PBE predicts that a thin (001)-oriented layer of In (approx. thickness 12 Å, Ti instead of the outermost In) (remark: doubtful) has a net magnetization of 0.45 μB per atom.
PBE+D3(BJ) predicts that a (010)-oriented surface of tin magnesium oxide (SnMgO₂) [P2₁/m, #11] (3.5-Å-thick slab) has an ionisation energy of 4.68 eV.
LDA predicts that a (0001)-oriented surface of Au₂InGa₂ intermetallic [P6₃/mmc, #194] (19.3-Å-thick slab) has a computed VBM–CBM gap of 0.00 eV.
rev-vdW-DF2 gives a (001)-oriented surface of beta-FeB [Pnma, #62] (9.9-Å-thick slab) a N(E) within ~0.2 eV of EF of 0.705 states/eV per atom, a degree of spin polarisation around EF of -52.25 % and a maximum site-projected spin moment of 1.988 μB.
PBEsol gives a sheet of HfNbS4 [P2/m] (2 layers) a WF of 5.46 eV.
RPBE+D3 predicts that a 2D sheet of ordered SnS₀.₅Se₁.₅ [P2₁/m, #11] (layer number N = 1) has an ionisation energy of 5.78 eV.
r²SCAN predicts that a Cl-for-C substitution in B1 NbC (12.5% Cl substitution) has a unit-cell edge length a of 4.574 Å, a mean distance between the dopant and its 6 nearest neighbours of 2.493 Å and a ΔV_atom/V_atom of 6.364 %.
PBE predicts that the (010) surface of YScN2 [C2/m] (8.3 Å film) has a conduction band minimum below the vacuum level of 2.62 eV.